DFT results

hydroxyl-terminated α-Al₂O₃(0001) (15.3 μ-OH/nm²), band of the symmetric Al-O stretch of O bonded to two Al and Hf (mixed with the Hf-O stretch of O bonded to two Al and Hf; skeletal bend at Al bonded to six O; one mode per cell) at the reacting site after the step O-H* + Hf(OMe)4 → O-Hf(OMe)3* + MeOH, 1.4 nm² cell by DFT-PBEsol (remark: not checked against measurements; the product may have lower forms; less sure, as it couples to atoms that were held) => infrared intensity (per cell, field normal to the surface) 130 km/mol
gas-phase ion-pair formation e⁻ + SiCl3(OiPr) → SiCl2(OiPr)⁺ + Cl⁻ + e⁻ by PBE0-D3(BJ)//ωB97X-D3(BJ) (remark: not checked against measurements) => thermochemical threshold energy at 0 K 8.32 eV
α-cristobalite SiO₂(101) surface with 4.9 single silanol groups per nm², N atom (in C2H9N2Si; bonded to H, N and Si) of the adsorbed product of the step O-SiMe2(NMe2)* + N2H4 → O-SiMe2(NHNH2)* + HNMe2 (earlier: SiMe2(NMe2)2 binds at O-H and loses NMe2 as HNMe2), coverage 0.61 per nm² by r2SCAN ΔSCF on r2SCAN+rVV10 geometries (remark: its lab check passed, but had no case like this; the product may have lower forms) => core-level N 1s binding energy (from the vacuum level of the adsorbate-free surface, calibrated to one measured line) 405.00 eV
H₂O* dissociation to OH* + H* on O/Rh(111) with 11.9 O atoms/nm², 1.01 nm² cell by optB88-vdW//rev-vdW-DF2 (remark: the same calculation in rev-vdW-DF2 missed its lab check on clean surfaces' barriers) => activation barrier from the adsorbed reactant 1.59 eV, reverse activation barrier from the separately adsorbed products 0.18 eV, energy of the transition state relative to the gas-phase reactant 0.87 eV, energy of the transition state less that on the clean surface, both relative to the gas 0.44 eV
B_In defect in a free-standing InSe monolayer by dielectric-dependent range-separated hybrid r2SCAN (remark: such values missed their lab check) => transition level above valence band (+1/0) 0.47 eV, transition level below conduction band (+1/0) 2.71 eV, transition level relative to the vacuum level (+1/0) -6.48 eV
gas-phase dissociative ionization e⁻ + SnMe2(SiH3) → SnMe2 + SiH3⁺ + 2 e⁻ by PBE0-D3(BJ)//ωB97X-D3(BJ) (remark: not checked against measurements) => thermochemical threshold energy at 0 K 9.92 eV
CH₃Br on Al-terminated Al₃Ti(110) by rev-vdW-DF2 => zero-point energy change on adsorption 0.02 eV, net Bader charge on the adsorbate -0.05 e, work function change on adsorption (one adsorbate per 1.4 nm²) -0.41 eV, highest harmonic wavenumber of the adsorbate 3108 cm-1
bare (111)-oriented copper surface, I atom (bonded to 4 F, and to Cu of the surface) of intact adsorbed IF5, coverage 1.14 per nm² by RPBE ΔSCF on r2SCAN+rVV10 geometries (remark: its lab check passed, but had no case like this; partly dissociated, with a bond stretched by over 18%) => core-level I 3d5/2 binding energy (from the Fermi level, calibrated to one measured line) 622.32 eV